First-principles data

[r2SCAN+rVV10] 3-layer stack of H-MoTe2 in AbA BcB AbA stacking, stacking listed bottom to top, anions in uppercase, under an out-of-plane electric field D/ε0, positive pointing up, fixed atomic positions, step = top minus bottom vacuum potential, excluding the drop of the applied field itself (remark: not checked against measurements): dipole potential step at E_ext = 2 V/nm = 3777.8 mV
[rev-vdW-DF2] 3-monolayer-thick MoSe2 film stacked as AbA CaC AbA, stacking listed bottom to top, anions in uppercase, under an out-of-plane electric field D/ε0, positive pointing up, fixed atomic positions, step = top minus bottom vacuum potential, excluding the drop of the applied field itself (remark: not checked against measurements): dipole potential step at E_ext = 2 V/nm = 3419.9 mV
[rev-vdW-DF2] AbA-BaB-stacked antiparallel bilayer with MoSe2 on top of WSe2, sites lettered from the bottom, anions in capitals, strained to a common lattice, in an applied vertical field D/ε0, positive upward, atoms held fixed, steps are vacuum above minus below, without the applied field's own drop (remark: not checked against measurements): dipole potential step at E_ext = 2 V/nm = 2230.6 mV
[rev-vdW-DF2] a 3-layer stack of WSe2 in AbA BcB CaC stacking, sites lettered from the bottom, anions in capitals, in an applied vertical field D/ε0, positive upward, atoms held fixed, steps are vacuum above minus below, without the applied field's own drop (remark: not checked against measurements): dipole potential step at E_ext = 2 V/nm = 3295.9 mV
[LDA] a bilayer of α-In2Se3-type In2S3 (fourfold side up) on α-In2Se3-type In2S3 (fourfold side down) in AbBcA BaCcB stacking, sites lettered from the bottom, anions in capitals, in an applied vertical field D/ε0, positive upward, atoms held fixed, steps are vacuum above minus below, without the applied field's own drop (remark: not checked against measurements): dipole potential step at E_ext = 2 V/nm = 3172.9 mV
[rev-vdW-DF2] a 3-layer stack of BN in Ab Bc Ab stacking, sites lettered from the bottom, anions in capitals, in an applied vertical field D/ε0, positive upward, atoms held fixed, steps are vacuum above minus below, without the applied field's own drop (remark: not checked against measurements): dipole potential step at E_ext = 2 V/nm = 1256.8 mV